crystal	space group	case	method	Cu–N nearest-neighbour bond length for charge -5 [Å]
Si$_{2}$CN$_{4}$	Aea2	Cu interstitial	DD-RSH-CAM	2.19